Simulation summary

compound & case & method & result \\
\hline
atomic H on the Si-terminated hexagonal MoSi2(10-11) surface & 1.4 H atoms/nm², most stable site & rev-vdW-DF2 & H height above the topmost atoms of the clean surface 0.39 Å; distance from the hydrogen atom to its nearest silicon neighbor 1.63 Å; distance from the hydrogen atom to its nearest molybdenum neighbor 2.01 Å; Bader charge on H -0.54 e \\
Ru(10$\bar{1}$1) with H at the transition state for inward diffusion & the most weakly bound atom of an adsorbed layer of 15.1 H atoms/nm² (10 per cell), with the others left on the surface, between its most stable site up to 2.15 Å deep and that 2.15 to 4.3 Å deep & rev-vdW-DF2 & H height above the topmost atoms of the clean surface -1.36 Å; distance from the hydrogen atom to its nearest ruthenium neighbor 1.65 Å; shortest distance from this hydrogen atom to another hydrogen atom of the layer 2.90 Å; Bader charge on H -0.19 e \\
Pt(111) with H at the transition state for inward diffusion & the most weakly bound atom of an adsorbed layer of 10.6 H atoms/nm² (5 per cell), with the others left on the surface, between its most stable site on the surface and that up to 2.15 Å deep & rev-vdW-DF2 & H height above the topmost atoms of the clean surface -0.91 Å; distance from the hydrogen atom to its nearest platinum neighbor 1.70 Å; shortest distance from this hydrogen atom to another hydrogen atom of the layer 2.28 Å; Bader charge on H 0.07 e \\
atomic H on the Si/Ti-terminated C54-TiSi2(131) surface & axes a < b < c, 1.4 H atoms/nm², most stable site & rev-vdW-DF2 & H height above the topmost atoms of the clean surface 0.88 Å; distance from the hydrogen atom to its nearest titanium neighbor 1.89 Å; Bader charge on H -0.50 e \\
substitutional H at the Ru site 2.1 Å below the Al/Ru-terminated RuAl(110) surface & H sits at the side of the vacancy, whose formation is included & rev-vdW-DF2 & H height above the topmost atoms of the clean surface -2.13 Å; off-centre displacement of the hydrogen atom 1.30 Å; distance from the hydrogen atom to its nearest ruthenium neighbor 1.65 Å; Bader charge on H -0.45 e; maximum displacement of the host atoms 0.13 Å \\
H_i beneath the ferromagnetic Co(0001) surface & the most weakly bound atom of an adsorbed layer of 10.5 H atoms/nm² (5 per cell), with the others left on the surface, most stable site 2.15 to 4.3 Å deep & rev-vdW-DF2 & H height above the topmost atoms of the clean surface -2.96 Å; distance from the hydrogen atom to its nearest cobalt neighbor 1.78 Å; shortest distance from this hydrogen atom to another hydrogen atom of the layer 4.65 Å; Bader charge on H -0.24 e; change in slab magnetic moment Δμ -1.5 μ_B \\
transition state for diffusion of H into the Ni-terminated δ-Ni2Si(100) surface & axes b < a < c, the most weakly bound atom of an adsorbed layer of 9.6 H atoms/nm² (5 per cell), with the others left on the surface, between its most stable site up to 2.15 Å deep and that 2.15 to 4.3 Å deep & rev-vdW-DF2 & H height above the topmost atoms of the clean surface -3.10 Å; distance from the hydrogen atom to its nearest nickel neighbor 1.53 Å; distance from the hydrogen atom to its nearest silicon neighbor 1.76 Å; shortest distance from this hydrogen atom to another hydrogen atom of the layer 4.20 Å; Bader charge on H -0.31 e \\
subsurface interstitial H under the Rh(100) surface & the most weakly bound atom of an adsorbed layer of 15.5 H atoms/nm² (9 per cell), with the others left on the surface, most stable site 2.15 to 4.3 Å deep & rev-vdW-DF2 & H height above the topmost atoms of the clean surface -3.74 Å; distance from the hydrogen atom to its nearest rhodium neighbor 1.94 Å; shortest distance from this hydrogen atom to another hydrogen atom of the layer 5.11 Å; Bader charge on H -0.06 e \\